DFT results

Compound  Symmetry  Theory  Resistivity times mean free path along worst axis [×10⁻¹⁶ Ω m²]
Ca3Au4Sn4  No. 71  DFT (r2SCAN)  25.2
LaNiCu2Ga  No. 44  DFT (r2SCAN)  29.3
Y3Ni2Ga7  No. 65  DFT (r2SCAN)  38.0
Y6Ge2As3Te  No. 12  r2SCAN+rVV10  60.4
La2PdCuGe2  No. 187  DFT (r2SCAN)  271
SrCaPdPt  Amm2  DFT (r2SCAN)  179
Ca4LaTe5  I4/mmm  r2SCAN+rVV10  395
La2AuGa7  No. 115  DFT (r2SCAN)  88.0
YMg4Ga2  No. 136  DFT (r2SCAN)  18.7
Ba3IrIn3  C2/m  DFT (r2SCAN)  83.0
Ca2Pd2AgIn5  No. 127  DFT (r2SCAN)  18.3
ZrFe2GeC  Cmcm  DFT (r2SCAN)  37.9
Sc2Zr2BiAs  No. 107  DFT (r2SCAN)  33.5
MgSn  No. 38  DFT (r2SCAN)  11.8
BaPd2Si2  No. 63  DFT (r2SCAN)  29.7
TiPt8  I4/mmm  DFT (r2SCAN)  7.99